DFT results

When a Zn atom (bonded to 3 O; to 4 O without the defect; 2.16 Å from the defect) at an O vacancy (charge 0; the missing O was bonded to 1 In, 1 Ga and 2 Zn; nearest metals Ga at 1.5 Å, In at 1.9 Å, Zn at 2.2 Å, Zn at 2.5 Å and In at 3.5 Å) in amorphous InGaZnO4 (cooled at 270 K/ps) is calculated with r2SCAN meta-GGA (remark: not checked against measurements; a learned potential made the glass; with the core hole its sign may differ), the initial-state Zn 1s core-level shift (CLS) from the mean Zn binding energy in the defect-free film is 0.73 eV and the defect-induced initial-state shift in the Zn 1s binding energy of the same atom is 0.69 eV.